[r2SCAN+D3(BJ)] C4H3OsO4P (Cc): calculated smallest direct gap = 3.396 eV